First-principles data

r2SCAN+U run on Cr1 Ge1 Li1 O4 (Pnma, No. 62) finished: D_calc = 4.58 g/cc, energy relative to competing phases = 62 meV per atom; vs expt.: Cr1 Ge1 Li1 O4 (spinel, Fd-3m): density = 4.72 g/cm³ (X-ray density)
r2SCAN+rVV10 run on N4 Nb3 O2 Rb1 (C2/c, No. 15) finished: D_calc = 4.93 g/cc, cohesive energy per atom = 6.24 eV per atom
r²SCAN run on Cd1 Cs1 La1 Te3 (R3m, No. 160) finished: D_calc = 5.18 g/cc, energy relative to competing phases = 52 meV per atom, cohesive energy per atom = 3.42 eV per atom; vs expt.: Cd1 Cs1 La1 Te3 (orthorhombic, Cmcm): density = 5.404 g/cm³ (calculated from X-ray cell)
r²SCAN run on Ba2Ir3B2 (R-3m), no spin finished: D_calc = 11.46 g/cc, cohesive energy per atom = 5.76 eV per atom, density of states at the Fermi energy = 0.47 per eV per atom
vdW-DF-cx run on F1 Se1 Tl3 (R-3, No. 148) finished: D_calc = 8.27 g/cc, energy relative to competing phases = 87 meV per atom
r²SCAN run on K2LiTi3As4 (C222) finished: D_calc = 3.48 g/cc, energy relative to competing phases = 72 meV per atom, cohesive energy per atom = 3.71 eV per atom
r²SCAN run on Pt2 Sc7 Te2 (Imm2, No. 44) finished: D_calc = 6.45 g/cc, energy relative to competing phases = 0 meV per atom, cohesive energy per atom = 5.08 eV per atom, density of states at the Fermi energy = 0.74 per eV per atom
PBE run on Co3 Th7 (P6_3mc, No. 186) finished: D_calc = 11.74 g/cc, energy relative to competing phases = -11 meV per atom, cohesive energy per atom = 6.16 eV per atom, density of states at the Fermi energy = 1.19 per eV per atom
r2SCAN+U run on MnSO4 (manganese sulphate) (Pmn2_1, No. 31) finished: D_calc = 3.61 g/cc, energy relative to competing phases = 11 meV per atom; vs expt.: MnSO4 (α, Cmcm): density = 3.47 g/cm³ (X-ray density, from lattice constants)
r²SCAN run on shandite-type Co3InSnS2 finished: D_calc = 7.32 g/cc, cohesive energy per atom = 4.01 eV per atom
r²SCAN run on antiperovskite Ca3SnO (Pm-3m) finished: D_calc = 3.79 g/cc, energy relative to competing phases = -60 meV per atom, cohesive energy per atom = 4.28 eV per atom
r²SCAN run on Fe1 O3 V1 (C2/m, No. 12) finished: D_calc = 5.04 g/cc, cohesive energy per atom = 5.72 eV per atom, density of states at the Fermi energy = 0.405 per eV per atom
r2SCAN+U run on Sr2MnTcO6 (P4/mmm) finished: D_calc = 5.96 g/cc, energy relative to competing phases = 13 meV per atom, density of states at the Fermi energy = 0.19 per eV per atom
r²SCAN run on La1 Mn1 Ni1 Si2 (I-4m2, No. 119) finished: D_calc = 5.92 g/cc, energy relative to competing phases = 12 meV per atom, cohesive energy per atom = 4.92 eV per atom, density of states at the Fermi energy = 0.37 per eV per atom
r²SCAN run on MgPd9TlPb (I4mm) finished: D_calc = 11.89 g/cc, energy relative to competing phases = 14 meV per atom, cohesive energy per atom = 3.96 eV per atom, density of states at the Fermi energy = 0.70 per eV per atom
r2SCAN+rVV10 run on Fe1 K1 Te2 (I-4m2, No. 119) finished: D_calc = 4.65 g/cc, energy relative to competing phases = 58 meV per atom, cohesive energy per atom = 3.25 eV per atom
r2SCAN+rVV10 run on Ga1 Hf5 Te2 (I4/mcm, No. 140) finished: D_calc = 12.49 g/cc, energy relative to competing phases = 65 meV per atom, cohesive energy per atom = 5.74 eV per atom, density of states at the Fermi energy = 0.66 per eV per atom
r²SCAN run on V2BeP (Pmn21) finished: D_calc = 5.22 g/cc, energy relative to competing phases = 21 meV per atom, cohesive energy per atom = 4.80 eV per atom, density of states at the Fermi energy = 0.62 per eV per atom
r²SCAN run on Br6 Cl14 Cs10 Cu9 (Immm, No. 71) finished: D_calc = 3.84 g/cc, energy relative to competing phases = 14 meV per atom, cohesive energy per atom = 3.16 eV per atom, density of states at the Fermi energy = 0.24 per eV per atom
r2SCAN+rVV10 run on Br3 I4 Nb3 Te1 (P3m1, No. 156) finished: D_calc = 5.77 g/cc, energy relative to competing phases = -7 meV per atom, cohesive energy per atom = 3.86 eV per atom
r2SCAN+U run on I6 Mn1 Tl2 (P4/mnc, No. 128) finished: D_calc = 5.95 g/cc, energy relative to competing phases = 102 meV per atom, density of states at the Fermi energy = 0.23 per eV per atom
PBE run on B2 Fe2 Sc1 (I4/mmm, No. 139) finished: D_calc = 5.68 g/cc, energy relative to competing phases = -6 meV per atom, cohesive energy per atom = 5.83 eV per atom, density of states at the Fermi energy = 0.53 per eV per atom
r²SCAN run on B2 Ce1 Os2 (Fddd, No. 70), spin polarization neglected finished: D_calc = 12.14 g/cc, cohesive energy per atom = 7.05 eV per atom, density of states at the Fermi energy = 0.61 per eV per atom
PBE run on In1 Pb1 Rh4 Sm2 (P4/mmm, No. 123) finished: D_calc = 11.07 g/cc, energy relative to competing phases = 34 meV per atom, density of states at the Fermi energy = 0.37 per eV per atom
r²SCAN run on Be2 Pd1 (Fddd, No. 70) finished: D_calc = 6.69 g/cc, cohesive energy per atom = 4.31 eV per atom, density of states at the Fermi energy = 0.206 per eV per atom
PBE run on As1 Pd1 Sm1 (P-62m, No. 189) finished: D_calc = 9.00 g/cc, energy relative to competing phases = 21 meV per atom, density of states at the Fermi energy = 0.11 per eV per atom
r²SCAN run on Li4ZnF6 (P-31m) finished: D_calc = 3.45 g/cc, cohesive energy per atom = 4.15 eV per atom
r2SCAN+rVV10 run on BeSbF5 (Pnma) finished: D_calc = 3.73 g/cc, energy relative to competing phases = 39 meV per atom, cohesive energy per atom = 4.49 eV per atom
r²SCAN run on B8 Ca1 O16 Sr3 (P-1, No. 2) finished: D_calc = 3.44 g/cc, energy relative to competing phases = 18 meV per atom, cohesive energy per atom = 6.57 eV per atom
r²SCAN run on Co1 Ge1 Mn1 (F-43m, No. 216) finished: D_calc = 7.28 g/cc, energy relative to competing phases = 178 meV per atom, cohesive energy per atom = 4.01 eV per atom, density of states at the Fermi energy = 0.49 per eV per atom
r2SCAN+rVV10 run on CsSb2S4 (P-1) finished: D_calc = 4.25 g/cc, energy relative to competing phases = -13 meV per atom, cohesive energy per atom = 3.32 eV per atom
PBE run on HoHg2 (P6/mmm) finished: D_calc = 13.01 g/cc, energy relative to competing phases = 6 meV per atom, density of states at the Fermi energy = 0.57 per eV per atom